Calculated properties

r2SCAN on r2SCAN+rVV10 geometries predicts that the reaction Si-H + HF → Si-F + H2 of one molecule with one Si-H bond in amorphous hydrogenated silicon-rich nitride (SiN:H) with 13 atomic percent hydrogen (simulation cell Si52N56H16) (at one 1.47 Å Si–H bond selected for a low transition-state energy, attacked Si coordinated by 1 H and 3 N, leaving H by 1 Si) (remark: barely checked against measurements; the glass is a bond-switching model; probably about 0.2 eV too low, to judge by coupled cluster on molecules; the highest of 2 saddles; the H passes by way of another atom) has a transition-state energy (relative to the free gas and the empty glass) of 1.13 eV and an activation barrier (from the molecule's lowest state beside the bond) of 0.09 eV. rev-vdW-DF2//r2SCAN+rVV10 gives the reaction [C3H7O]* + HfCp(NMe2)3 → NMe2* + [C3H7O]Hf(C5H5)(NMe2)2 (HfCp(NMe2)3 = (cyclopentadienyl)tris(dimethylamido)hafnium) at a full inhibitor layer of isopropanol (bound by iPrOH + OH* → C3H7O* + H2O; 5.0 per nm²) on amorphous HfO2 with 6.7 OH per nm² (1.19 nm² cell) (remark: not checked against measurements; from a constrained structure, not a true saddle; one patch of a glass that a learned potential made) a transition-state energy (relative to the separated reactants) of 4.30 eV and an activation barrier (from the adsorbed state) of 4.99 eV. r2SCAN+rVV10 gives the reaction [C10H22Si]H* + RuO4 → [C10H22Si]ORuO2(OH)* at a full inhibitor layer of (dimethylamino)dimethyl(octyl)silane (bound by SiMe2(nOct)(NMe2) + H* → SiC10H23* + C2H7N; 0.7 per nm²) on methylated amorphous SiO2 (a model of SiOCH), with 2.8 Si-CH3 and 1.4 OH per nm² (1.45 nm² cell) (remark: not checked against measurements; one patch of a glass that a learned potential made; the slab may have a lower form) a transition-state energy (relative to the separated reactants) of 0.54 eV, an activation barrier (from the adsorbed state) of 0.98 eV and a reaction energy (from the separated reactants to the adsorbed products) of -0.92 eV. r2SCAN+rVV10 predicts that the reaction MoCl5 → MoCl4* + Cl* at a full inhibitor layer of acetic acid (bound by AcOH → C2H3O2* + ½ H2; 5.6 per nm²) on bare TiN(100) (1.78 nm² cell) (remark: not checked against measurements; from a constrained structure, not a true saddle) has a transition-state energy (relative to the separated reactants) of 0.26 eV and a shift of the transition-state energy by the inhibitor (inhibited less uninhibited surface, each at its best site) of 5.89 eV. rev-vdW-DF2//r2SCAN+rVV10 gives the reaction Ru(tmm)(CO)3 → C7H5O3Ru* + H* (by C-H scission; Ru(tmm)(CO)3 = tricarbonyl(trimethylenemethane)ruthenium) at a full inhibitor layer of butylphosphonic acid (bound by BuPO3H2 → PC4H10O3* + ½ H2; 5.9 per nm²), less one molecule per cell, on clean molybdenum (110) surface (1.54 nm² supercell) (remark: not checked against measurements; from a constrained structure, not a true saddle; the inhibitors move aside, over an unknown barrier; the reference layer relaxed to a lower form) a transition-state energy (relative to the separated reactants) of 5.67 eV, an activation barrier (from the adsorbed state) of 6.00 eV and a shift of the transition-state energy by the inhibitor (inhibited less uninhibited surface, each at its best site) of 10.27 eV. optB88-vdW//r2SCAN+rVV10 predicts that the reaction MoCl5 → MoCl4* + Cl* at a full inhibitor layer of butyltrihydroxysilane (bound by Si(nBu)(OH)3 → SiC4H11O3* + ½ H2; 5.4 per nm²) on clean tungsten (110) surface (1.48 nm² supercell) (remark: not checked against measurements; from a constrained structure, not a true saddle; the inhibitors move aside, over an unknown barrier) has a transition-state energy (relative to the separated reactants) of 4.02 eV and a shift of the transition-state energy by the inhibitor (inhibited less uninhibited surface, each at its best site) of 10.02 eV. r2SCAN on r2SCAN+rVV10 geometries gives the reaction Si-O + H2O → Si-OH + H-O of one molecule with one Si-O bond in organosilicate glass (SiCOH) with CH2 as a quarter of its bridges (modelled as Si32C16O48H32) (at one 1.64 Å bond picked as typical, with the attacked Si bonded to 2 O and 2 C, and the leaving O to 2 Si at an angle of 131° to the bond) (remark: barely checked against measurements; the glass is a bond-switching model; probably about 0.2 eV too low, to judge by coupled cluster on molecules; the highest of 2 saddles) a transition-state energy (relative to the free gas and the empty glass) of 1.55 eV and an activation barrier (from the molecule's lowest state beside the bond) of 1.98 eV. optB88-vdW//r2SCAN+rVV10 gives the reaction [C2H3O2]* + HfCl4 → Cl* + [C2H3O2]HfCl3* at a full inhibitor layer of acetic acid (bound by AcOH → C2H3O2* + ½ H2; 7.6 per nm²) on clean ruthenium (0001) surface (1.57 nm² supercell) (remark: not checked against measurements) a transition-state energy (relative to the separated reactants) of 1.09 eV and an activation barrier (from the adsorbed state) of 1.56 eV. r2SCAN+rVV10 gives the reaction N-H* + Ru(EtCp)2 → N-Ru(EtCp)* + EtCpH (Ru(EtCp)2 = bis(ethylcyclopentadienyl)ruthenium) at a full inhibitor layer of butyltrihydroxysilane (bound by Si(nBu)(OH)3 + NH2* → SiC4H11O3* + NH3; 3.4 per nm²) on amorphous Si3N4 with 4.3 NH2 and 4.3 NH per nm² (1.16 nm² cell) (remark: not checked against measurements; from a constrained structure, not a true saddle; its edge-sharing tetrahedra may be unusually reactive; one patch of a glass that a learned potential made; the slab has a lower form) a transition-state energy (relative to the separated reactants) of 5.45 eV, an activation barrier (from the adsorbed state) of 6.41 eV and a shift of the transition-state energy by the inhibitor (inhibited less uninhibited surface, each at its best site) of 3.84 eV. r2SCAN on r2SCAN+rVV10 geometries gives the reaction S-S + HF → S-F + H-S of one molecule with one S-S bond in a-GeS2 (lowest value found among bonds of this type) (remark: barely checked against measurements; a learned potential made the glass; probably about 0.2 eV too low, to judge by coupled cluster on molecules) a transition-state energy (relative to the free gas and the empty glass) of 1.96 eV. ωB97M-V//r2SCAN+rVV10 predicts that the reaction O-H* + MoO2Cl2 → O-MoO2Cl* + HCl at a full inhibitor layer of butylphosphonic acid (bound by BuPO3H2 + OH* → PC4H10O3* + H2O; 5.4 per nm²) on amorphous Al2O3 film surface with an areal OH density of 7.2/nm² (1.11 nm² supercell) (remark: not checked against measurements; from a constrained structure, not a true saddle; one patch of a glass that a learned potential made; the reference layer relaxed to a lower form; the slab has a lower form) has a transition-state energy (relative to the separated reactants) of 4.82 eV and an activation barrier (from the adsorbed state) of 5.34 eV. optB88-vdW//r2SCAN+rVV10 predicts that the reaction [C6H6N]* + MoO2Cl2 → Cl* + [C6H6N]MoO2Cl at a full inhibitor layer of aniline (bound by aniline + OH* → C6H6N* + H2O; 2.7 per nm²) on amorphous MoO3, OH coverage 4.1 nm⁻² (native MoOx model) (1.46 nm² supercell) (remark: not checked against measurements; an unconfirmed saddle; one patch of a glass that a learned potential made) has a transition-state energy (relative to the separated reactants) of 0.25 eV and an activation barrier (from the adsorbed state) of 1.22 eV. r2SCAN+rVV10 gives the reaction O-H* + MoCl5 → O-MoCl4* + HCl at a full inhibitor layer of acetylacetone (enol) (bound by Hacac + OH* → C5H7O2* + H2O; 2.0 per nm²), less one molecule per cell, on amorphous TiO2 film surface with an areal OH density of 4.1/nm² (1.46 nm² supercell) (remark: not checked against measurements; one patch of a glass that a learned potential made) a transition-state energy (relative to the separated reactants) of -0.99 eV, an activation barrier (from the adsorbed state) of 0.21 eV, a shift of the transition-state energy by the inhibitor (inhibited less uninhibited surface, each at its best site) of -0.01 eV, a reaction energy (from the separated reactants to the adsorbed products) of -1.28 eV and a reaction energy (from the separated reactants to the separated products) of -0.85 eV. rev-vdW-DF2 on r2SCAN+rVV10 geometries predicts that the reaction Si-O + HF → Si-F + H-O of one molecule with one Si-O bond in amorphous SiOₓ with x = 1.5 (modelled as Si44O66) (lowest found in a search over such bonds) (remark: barely checked against measurements; the glass is a bond-switching model; probably about 0.2 eV too low, to judge by coupled cluster on molecules) has a transition-state energy (relative to the free gas and the empty glass) of 0.27 eV. r2SCAN on r2SCAN+rVV10 geometries gives the reaction Si-O + HF → Si-F + H-O of one molecule with one Si-O bond in amorphous Si2N2O (lowest found in a search over such bonds) (remark: barely checked against measurements; a learned potential made the glass; probably about 0.2 eV too low, to judge by coupled cluster on molecules; the molecule may have easier ways to react; the attacked bond doesn't fully break) a transition-state energy (relative to the free gas and the empty glass) of 0.21 eV. rev-vdW-DF2//r2SCAN+rVV10 gives the reaction [C6H15O3Si]* + Ru(tmm)(CO)3 → [C6H15O3Si]Ru(tmm)(CO)2* + CO (Ru(tmm)(CO)3 = tricarbonyl(trimethylenemethane)ruthenium) at a full inhibitor layer of trimethoxy(propyl)silane (bound by Si(nPr)(OMe)3 → SiC6H15O3* + ½ H2; 1.8 per nm²) on clean platinum (111) surface (1.67 nm² supercell) (remark: not checked against measurements; an unconfirmed saddle) a transition-state energy (relative to the separated reactants) of 1.36 eV and an activation barrier (from the adsorbed state) of 1.81 eV. optB88-vdW//r2SCAN+rVV10 gives the reaction Ru(tmm)(CO)3 → Ru(tmm)(CO)2* + CO (Ru(tmm)(CO)3 = tricarbonyl(trimethylenemethane)ruthenium) at a full inhibitor layer of (dimethylamino)trimethylsilane (bound by SiMe3(NMe2) + H* → SiC3H9* + C2H7N; 3.4 per nm²) on amorphous InGaZnO4 with 6.9 OH per nm² (1.16 nm² cell) (remark: not checked against measurements; a structure isn't fully relaxed; from a constrained structure, not a true saddle; one patch of a glass that a learned potential made; the slab has a lower form) a transition-state energy (relative to the separated reactants) of 3.30 eV, an activation barrier (from the adsorbed state) of 3.86 eV and a shift of the transition-state energy by the inhibitor (inhibited less uninhibited surface, each at its best site) of 2.74 eV. r2SCAN+rVV10 predicts that the reaction P-O + H2O → P-OH + H-O of one molecule with one P-O bond in amorphous phosphosilicate with a 1:8 phosphorus-to-silicon atom ratio (represented by Si32P4O74) (at one 1.58 Å bond picked for a low transition state and for a low product, with the attacked P bonded to 4 O, and the leaving O to 1 P and 1 Si at an angle of 147° to the bond) (remark: barely checked against measurements; the glass is a bond-switching model; probably about 0.2 eV too low, to judge by coupled cluster on molecules; the highest of 2 saddles; the H passes by way of another atom; a higher saddle may lie on the way) has a transition-state energy (relative to the free gas and the empty glass) of 0.69 eV and an activation barrier (from the molecule's lowest state beside the bond) of 1.27 eV. rev-vdW-DF2//r2SCAN+rVV10 predicts that the reaction [C4H9S]* + Hf(NMe2)4 → NMe2* + [C4H9S]Hf(NMe2)3* (Hf(NMe2)4 = tetrakis(dimethylamido)hafnium) at a full inhibitor layer of diethyl sulfide (bound by Et2S → C4H9S* + ½ H2; 2.7 per nm²) on clean copper (111) surface (1.48 nm² supercell) (remark: not checked against measurements) has a transition-state energy (relative to the separated reactants) of 1.42 eV, an activation barrier (from the adsorbed state) of 2.06 eV and a reaction energy (from the separated reactants to the adsorbed products) of 0.93 eV. ωB97M-V//r2SCAN+rVV10 predicts that the reaction OH* + aniline → NHPh* + H2O on hydroxylated hexagonal La2O3(0001), with 10.0 OH per nm² (1.20 nm² cell) (remark: r2SCAN+rVV10 missed its lab check on barriers; the slab has a lower form; the surface has many forms, and lower ones may exist) has a transition-state energy (relative to the separated reactants) of -0.62 eV. r2SCAN+rVV10 gives the etch step (*Si)GeBr3 + H(g) → *Si• + GeHBr3(g) (H• breaking the last Ge-Si back bond, from the Ge side) on Si(111) covered by 1 ML H (one per top Si atom) (1.15 nm² surface cell) (remark: this method missed its lab check on barriers; semilocal DFT tends to lower or remove radicals' barriers; the saddle covers only a later part of the step) a transition-state energy (relative to the separated reactants) of -0.14 eV. rev-vdW-DF2//r2SCAN+rVV10 predicts that the reaction O-H* + HfCpCl3 → O-HfCl3* + CpH (HfCpCl3 = trichloro(cyclopentadienyl)hafnium) on amorphous Ta2O5 film surface with an areal OH density of 4.7/nm² (1.27 nm² supercell) (remark: r2SCAN+rVV10 missed its lab check on barriers; one patch of a glass that a learned potential made; other bonds change too; the slab has a lower form) has a transition-state energy (relative to the separated reactants) of -0.49 eV.